First-principles data

formula  space group  theory  result
Hf5N5O2  No. 8  r²SCAN  calculated band gap with spin-orbit coupling 0.00 eV
V2Pd5Pt4  P2/m  r²SCAN  magnetic moment 0.0 μB/atom
germanium antimonide  No. 12  r2SCAN+rVV10  mean Bader basin volume (Ge) 23.7 Å³; mean Bader basin volume (Sb) 32.6 Å³
Ce2I6Sc  No. 12  r2SCAN+rVV10  nearest neighbours (Sc–I) 2.97 Å; nearest neighbours (Ce–I) 3.22 Å
CsNaGa2Cl8  R-3  r2SCAN+rVV10  energy above hull 0.0 meV/atom; cohesive energy 3.32 eV/atom; density 2.92 g/cm³
Bi3Mg2Sb3O14  R-3m  HSE06  calculated band gap 4.0 eV
Cu5La5Ni2  No. 12  r²SCAN  interband ε2 (0.5 eV) 92; interband ε2 (0.75 eV) 57; interband ε2 (1 eV) 43; interband ε2 (1.25 eV) 32; interband ε2 (1.5 eV) 23; interband ε2 (2 eV) 15
La2AgGa3  P3m1  r²SCAN  volume 24 Å³/atom